{"compound": "Ti4CO(110) surface", "space_group": "I41md, no. 109", "system": "4.9 Å thick film", "method": "SOGGA", "electron work function [eV]": 3.28}